Q: What does PBEsol+SOC give for BaFeSi$_3$(100) [I4mm, no. 107] (slab thickness = 6.4 Å)?
A: The magnetic moment per atom is 0.23 μB per atom.

Q: What does LDA (VWN) give for an atomically thin sheet of plutonium tribromide [Cmcm, no. 63] (N = 2 layers)?
A: The magnetic moment per atom is 1.25 μB per atom.

Task: estimate the r2SCAN+rVV10 result for the (100) surface of TlCuBiCl6 [C2] (3.5 Å film).
Answer: magnetic moment per atom 0.11 μB per atom

Q: What does HISS give for TlFeBr$_4$ [Pnna, no. 52] (remark: not the ground state)?
A: The magnetic moment per atom is 0.83 μB per atom.

Task: estimate the r²SCAN result for the (110) surface of ScIrCoSn [F-43m] (6.7 Å film).
Answer: magnetic moment per atom 0.28 μB per atom

Q: What does GGA-PBEsol give for a slab cut parallel to the (010) plane of FeCo$_5$ (around 10 angstroms thick, outermost cobalt swapped out for platinum)?
A: The magnetic moment per atom is 1.33 μB per atom.

Task: estimate the SOGGA result for CsRbMn$_2$Br$_6$ [P-6m2, no. 187] (remark: not the ground state).
Answer: magnetic moment per atom 1.00 μB per atom

Task: estimate the vdW-DF2 result for ErCoSi$_2$ [Cmcm, no. 63].
Answer: magnetic moment per atom 0.66 μB per atom

Q: What does MS1 give for the (110) surface of TaMnFeSn [F-43m] (12.9 Å film)?
A: The magnetic moment per atom is 1.12 μB per atom.

Q: What does vdW-DF give for NbFeGe(010) [Pnma, no. 62] (slab thickness = 7.6 Å)?
A: The magnetic moment per atom is 0.51 μB per atom.

Task: estimate the GGA-PBEsol result for Mn4GaC2As [P-6m2].
Answer: magnetic moment per atom 0.80 μB per atom

Q: What does GGA-PBEsol give for the (100) surface of ErFe2B2 [I4/mmm] (7.1 Å film)?
A: The magnetic moment per atom is 1.05 μB per atom.

Task: estimate the r²SCAN result for the (001) surface of Gd2ZrO5 [Cmcm] (16.3 Å film).
Answer: magnetic moment per atom 1.75 μB per atom

Task: estimate the r²SCAN result for ZrTiSn [I4/mmm, no. 139] (remark: doubtful).
Answer: magnetic moment per atom 0.38 μB per atom

Q: What does HISS give for FeZn$_2$(001) [Cmcm, no. 63] (slab thickness = 6.3 Å)?
A: The magnetic moment per atom is 1.03 μB per atom.

Task: estimate the GGA-PBEsol result for IrNi6Cu3Ag2 [Immm].
Answer: magnetic moment per atom 0.17 μB per atom

Q: What does HSE give for Co$_4$Pt$_3$Pd$_2$Ni [P4/mmm, no. 123] (remark: doubtful: the cells may be in different spin or electronic states, so their differences needn't come from the stated change)?
A: The magnetic moment per atom is 1.16 μB per atom.

Q: What does HISS give for the (11-20) surface of RuCoNi2 [P-6m2] (5.1 Å film) (remark: doubtful: the run may have ended in a false, metastable or unconverged electronic or spin state)?
A: The magnetic moment per atom is 1.48 μB per atom.

Task: estimate the r²SCAN result for a slab cut parallel to the (100) plane of Zr$_2$Co$_2$Sn (thickness ≈ 11 Å, indices referred to the ordered cell, Fe substituted for the outermost Co).
Answer: magnetic moment per atom 0.45 μB per atom

Q: What does r²SCAN give for RuNi$_5$(010) [Pmmn, no. 59] (slab thickness = 11.2 Å)?
A: The magnetic moment per atom is 0.94 μB per atom.

Task: estimate the PBEsol+SOC result for SmRu$_2$Si$_2$(100) [I4/mmm, no. 139] (slab thickness = 4.2 Å).
Answer: magnetic moment per atom 1.11 μB per atom

Q: What does PBEsol+SOC give for EuIr$_2$Si$_2$ [I4/mmm, no. 139]?
A: The magnetic moment per atom is 1.33 μB per atom.

Q: What does PBEsol+SOC give for Co$_4$Ni(100) [C2/m, no. 12] (slab thickness = 10.6 Å)?
A: The magnetic moment per atom is 1.47 μB per atom.

Q: What does GGA-PBEsol give for a Co2 Er1 Ge2(1 0 0) slab [No. 139] (7.8 Å thick layer) (remark: doubtful)?
A: The magnetic moment per atom is 0.54 μB per atom.

Task: estimate the GGA-PBEsol result for a slab cut parallel to the (110) plane of NiFe (approximately 10 Å thick, {110} in cubic notation, with molybdenum replacing the outermost iron).
Answer: magnetic moment per atom 0.92 μB per atom

Q: What does vdW-DF-cx give for CoPtPdNi [I-4m2]?
A: The magnetic moment per atom is 0.80 μB per atom.

Q: What does GGA-PBEsol give for a slab cut parallel to the (110) plane of MgNbCo$_2$ (around 9 angstroms thick, outermost cobalt swapped out for nickel)?
A: The magnetic moment per atom is 0.11 μB per atom.

Q: What does r²SCAN give for a slab cut parallel to the (10-10) plane of ZrAuIn (thickness ≈ 12 Å, indices referred to the ordered cell, Cu substituted for the outermost Au)?
A: The magnetic moment per atom is 0.12 μB per atom.

Task: estimate the r²SCAN result for MgV$_4$S$_8$(001) [F-43m, no. 216] (slab thickness = 9.7 Å).
Answer: magnetic moment per atom 0.46 μB per atom

Q: What does GGA-PBEsol give for the (110) surface of TiMnAl2 [P4/mmm] (7.8 Å film) (remark: doubtful)?
A: The magnetic moment per atom is 0.54 μB per atom.

Task: estimate the optB86b-vdW result for Mn2PtCu [F222] (remark: not the ground state).
Answer: magnetic moment per atom 1.95 μB per atom

Task: estimate the r²SCAN result for CoPt$_2$(001) [Cmcm, no. 63] (slab thickness = 7.6 Å).
Answer: magnetic moment per atom 0.93 μB per atom